Calculated properties

When the electron-induced dipolar dissociation of gaseous SiF2(NiPr2) into F⁻ and SiF(NiPr2)⁺ is calculated with B2GP-PLYP-D3(BJ)//ωB97X-D3(BJ) (remark: not checked against measurements), the thermochemical threshold E_th(0 K) is 9.48 eV.
We ran transition-state theory on r2SCAN+rVV10 on tricarbonyl(trimethylenemethane)ruthenium adsorbed on a full inhibitor layer of butylphosphonic acid (bound by BuPO3H2 + H* → PC4H10O3* + H2; 5.1 per nm²) on H/Si(100)-(2×1) at one H per dimer atom (1.18 nm² surface unit cell, gas-phase pressure of 10 Pa) (remark: not checked against measurements; with estimated vibrations) and found that its log10(θ) at adsorption-desorption equilibrium for the intact molecule, 250 °C, reactions ignored is -9.0.
We ran PBEsol ΔSCF on r2SCAN+rVV10 geometries on a Mo atom (in Cl2MoO; bonded to O and 2 Cl, and to 2 Co of the surface) of the adsorbed product of the step MoO2Cl2 → MoOCl2* + O* on bare Co(0001) surface (surface coverage 1.19 nm⁻²) (remark: not checked against measurements; the product may have lower forms; about the mean of a spin-split line; less sure for a transition metal in a compound) and found that its E_B(Mo 3d5/2) + Φ(adsorbate-free surface) − E_B(Mo 3d5/2, Mo bonded to 2 O and 2 Cl in MoO2Cl2 gas) is -5.16 eV.
We ran r2SCAN with HSE06 band edges on interstitial Pd in AlN (growth conditions chosen to minimise the dopant's formation energy, Pd chemical potential -0.13 eV referenced to the element) (remark: a lower state may be missing; the defect may not keep this charge in a larger cell; not checked against measurements) and found that its defect formation energy at the valence band maximum (q = -3) is 24.83 eV.
We ran RPBE on ruthenium solute at the Σ9 (114)[1-10] coincidence-site-lattice symmetric tilt boundary in bcc molybdenum (A = 0.84 nm² per solute) (remark: the same calculation in r2SCAN missed its lab check) and found that its segregation energy at the most stable site, relative to a substitutional site in bulk Mo (negative = favorable segregation) is -1.06 eV.
When a Ga atom (neighbours O at 1.81, 1.85 and 1.86 Å; H at 1.64 Å; nearest metal In at 3.07 Å; 1.63 Å from the defect) at an O vacancy holding one H (charge -1; as H on metal; the missing O was bonded to 3 In and 1 Ga; nearest metals Ga at 1.6 Å, In at 2.3 Å, In at 2.6 Å, In at 3.0 Å and In at 3.6 Å) in amorphous indium gallium oxide with an atomic In:Ga ratio of 3:1 is calculated with DFT-r2SCAN (remark: such values missed their lab check; a learned potential made the glass; it may ionize in a larger cell; metals trap two of the electrons, and in HSE06 such forms are almost never as stable as charge +1), the ⁷¹Ga quadrupolar coupling constant C_Q is -10.7 MHz and the asymmetry parameter η of the electric field gradient tensor is 0.62.
We ran ωB97X-D3(BJ) on gaseous Si(iPr)3 (name: triisopropylsilicon) and found that its Si–C distance (center to ligand) is 1.904 Å, its minimum bond angle θ(C–Si–C) is 110 ° and its largest ∠C–Si–C is 112 °.
When interstitial Ag in beta-Si3N4 (total magnetic moment 1 μB for q = 0 and 0 μB for q = -1) is calculated with DFT-r2SCAN (remark: such energies were too low in their lab check), the vertical transition energy for radiative electron capture, initial charge state 0 is 0.24 eV, the vertical excitation energy from the defect level to the CBM, initial charge state -1 is 1.94 eV, the vertical emission energy for radiative capture of a hole by the defect in charge state -1 is 3.05 eV and the vertical photoionization energy for hole emission from charge state 0 is 4.75 eV.
We ran transition-state theory on HSE06-D3(BJ)//r2SCAN+rVV10 on the reaction O-H* + Ru(dmbd)(CO)3 → O-Ru(CO)3(dmbd·H)* (Ru(dmbd)(CO)3 = tricarbonyl(2,3-dimethylbutadiene)ruthenium) on methylated amorphous SiO2 with 2.8 Si-CH3/nm² and 1.4 OH/nm² (model of SiOCH) (1.45 nm² surface unit cell, gas-phase pressure of 10 Pa) (remark: r2SCAN+rVV10 missed its lab check on sticking probabilities; a lower path may exist; one patch of a glass that a learned potential made; the slab may have a lower form) and found that its Arrhenius activation energy for reaction from the adsorbed state (250 °C) is 1.20 eV, its decadic logarithm of the rate coefficient in s⁻¹ for reaction out of the adsorbed state at 250 °C is 0.5, its log10(k_rev/s⁻¹) at 250 °C is 2.2 and its log10 of the forward rate per site in s⁻¹ at 250 °C, ignoring the reverse reaction is -7.7.
When an O atom (neighbours In at 2.03 Å (which has 5 O), In at 2.07 Å (5 O), In at 2.10 Å (6 O); 2.58 Å from the defect) at an O vacancy holding one H (charge +1; as H on metal; the missing O was bonded to 1 In and 3 Zn; nearest metals Zn at 1.9 Å, Zn at 2.3 Å, In at 2.6 Å, Zn at 2.9 Å and Ga at 3.2 Å) in amorphous InGaZnO4 quenched at 270 K/ps is calculated with DFT-r2SCAN (remark: such values missed their lab check; a learned potential made the glass; includes a lasting rearrangement of the glass), the ¹⁷O C_Q is 5.12 MHz and the asymmetry parameter η of the electric field gradient tensor is 0.31.
We ran r2SCAN with semicore states on the 90 O atoms in amorphous InGaZnO_x (In/Ga/Zn molar ratio 1/1/2) (quenched, defect-free, sample ID 4) (remark: such values missed their lab check; a learned potential made the glass) and found that its overall mean magnitude of the ¹⁷O NMR quadrupolar coupling C_Q is 3.53 MHz, its average absolute ¹⁷O NQCC (C_Q) across the 37 sites bonded to 3 metal cations is 4.54 MHz and its average absolute ¹⁷O NQCC (C_Q) across the 53 sites bonded to 4 metal cations is 2.83 MHz.
When the hydrolysis of the Si-Si bond in SiH2(OH)-Si(OH)3 (a cluster model of silicon) in aqueous solution (+3 explicit H2O, pure H2O, associative) is calculated with LC-ωPBE-D3(BJ)/SMD//B3LYP-D4 (remark: this method missed its lab check), the Gibbs free energy barrier at 25 °C (largest rise from the reactants or any preceding minimum) is 126.4 kJ/mol and the base-10 logarithm of the per-bond Eyring rate (s⁻¹) in neat water at 25 °C is -9.3.
When C2H2(ads) → 2 CH(ads) on Al3Ti(110) with Al termination is calculated with rev-vdW-DF2, the TS bond distance of the cleaving C–C bond is 2.08 Å, the modulus of the imaginary harmonic frequency of the transition structure on a rigid slab is 299 1/cm, the Bader charge on the adsorbate in the transition state (net) is -3.06 e and the change in forward activation energy on including zero-point energy is -0.09 eV.
We ran HSE06 on r2SCAN+rVV10 geometries on Hf0.5Zr0.5O2:Sc (Pca2₁, 6.25% cation-site substitution, 1.56% of O sites vacant for charge balance) ((111) film, 0% biaxial strain, Hf15Zr15Sc2O63 SQS cell, homogeneous polarization switching via Pbcm with O crossing the cation planes) and found that its computed band-gap energy (at the transition state) is 4.94 eV.
We ran r2SCAN+rVV10 on methoxo(methyl)bis(methylcyclopentadienyl)hafnium adsorbed on a full inhibitor layer of acetylacetone (enol) (bound by Hacac + OH* → C5H7O2* + H2O; 3.3 per nm²) on amorphous HfO2 surface with an OH density of 6.7 nm⁻² (1.19 nm² surface unit cell) (remark: not checked against measurements; one patch of a glass that a learned potential made) and found that its energy of molecular adsorption, with negative values meaning bound is -0.74 eV.
When an O atom (bonded to 3 Ga; 3.94 Å from the defect) at an O vacancy holding two H (charge +2; as one H on metal and a hydroxyl; the missing O was bonded to 3 Ga; nearest metals Ga at 1.8 Å, Ga at 1.9 Å, Ga at 2.4 Å, Ga at 3.1 Å and Ga at 3.5 Å) in amorphous Ga2O3 is calculated with DFT-r2SCAN (remark: not checked against measurements; a learned potential made the glass; without the cell's charged background, about 0.2 eV higher per unit of positive charge; with the core hole its sign may differ), the initial-state O 1s binding energy relative to the average for oxygen in the defect-free film is 0.27 eV and the O 1s binding energy shift in the initial-state approximation, relative to the same atom without the defect is 0.11 eV.